Calculated properties

compound  space group  functional  remark  mean atomic volume [A^3/atom]
Fr2AgAuS2  C2/m  r²SCAN  doubtful: two programs disagree under PBEsol  36
BeMg3S3Se  R3m  LDA  -  21